We ran r2SCAN on ZrNiSiH (space group P3m1) and found that its bulk resistivity at room temperature is 55.7 micro-ohm cm. We ran r2SCAN on TiBeSi (space group P-6m2) and found that its bulk resistivity at room temperature is 13.5 micro-ohm cm. When orthorhombic YAlC (space group No. 63) is calculated with r2SCAN, the bulk resistivity at room temperature is 22.5 micro-ohm cm. We ran r2SCAN on hexagonal Ca3LaGa8 (space group No. 191) and found that its bulk resistivity at room temperature is 46.4 micro-ohm cm. We ran r2SCAN on cubic MoTc2Ge (space group No. 225) and found that its bulk resistivity at room temperature is 43.3 micro-ohm cm. We ran PBEsol on tetragonal YPt3P (space group No. 99) and found that its bulk resistivity at room temperature is 31.1 micro-ohm cm. We ran r2SCAN on LaNi2Si2 (space group I4/mmm) and found that its bulk resistivity at room temperature is 26.5 micro-ohm cm. When hexagonal LaPdPb (space group No. 189) is calculated with r2SCAN, the bulk resistivity at room temperature is 53.1 micro-ohm cm.